Simulation summary

* Rh2SbTe2 (C2/m): r2SCAN+rVV10 ΔEf -0.5 eV per atom
* W5CrP2 (P-4m2): r²SCAN ΔEf 0.2 eV per atom
* KTi2F9 (P4/mmm): r²SCAN ΔEf -3.5 eV per atom
* thallium antimony ditelluride (TlSbTe2) (R-3m): GGA-PBE ΔEf -0.2 eV per atom
* KScIr2O6 (C2/m): r²SCAN ΔEf -1.7 eV per atom
* KOH·2H2O (P4/nmm): r2SCAN+rVV10 ΔEf -1.2 eV per atom; vs experimental value: KOH(H2O)2 (phase not stated): formation enthalpy = -251.2 kcal/mol, or -1.21 eV/atom (298.15 K)
* CsCo2F7 (Pbam): r²SCAN ΔEf -2.4 eV per atom
* KNiAs (P4/nmm): r2SCAN+rVV10 ΔEf -0.4 eV per atom
* GaSCl (Pmn21): GGA-PBE ΔEf -0.9 eV per atom
* Rb2MgCrCl6 (Cmmm): r2SCAN+rVV10 ΔEf -2.1 eV per atom
* K2OsO2Cl4 (I4/mmm): GGA-PBE ΔEf -1.3 eV per atom
* CsAgMnO3 (Pmma): r2SCAN+U ΔEf -1.3 eV per atom
* CeGdPt (Pnma): r²SCAN ΔEf -0.9 eV per atom
* LiTlSe (P63/mmc): r2SCAN+rVV10 ΔEf -0.8 eV per atom
* RbLi2NbS4 (I-42m): r²SCAN ΔEf -1.4 eV per atom
* Rb4Pb9 (I4mm): r²SCAN ΔEf -0.3 eV per atom